When CaAs2O6 (P-31m) is calculated with DFT (r2SCAN), the pressure derivative of the band gap is 56.7 meV/GPa, the calculated dE_g/d ln V is -6.91 eV, the calculated change in the smallest direct energy gap per unit volumetric strain is -7.36 eV and the bulk modulus −V(∂P/∂V) is 122 GPa.
When SmNiGa (Pnma) is calculated with DFT (r2SCAN), the width of the hyperbolic region is 0.00 eV and the average interband contribution to Im(ε) in the 800–2500 nm range is 43.
When SrTi4O8 (P-1) is calculated with r2SCAN+U, the C24 is 5.9 GPa, the C25 is -2.8 GPa, the C26 is 21.1 GPa, the C34 is 2.0 GPa, the C35 is -2.6 GPa and the C36 is 2.5 GPa.
When PbBeF4 (I4_1/amd) is calculated with DFT (r2SCAN), the V_zz(F) is 6.69 ×10²¹ V/m² and the EFG asymmetry (F) is 0.50.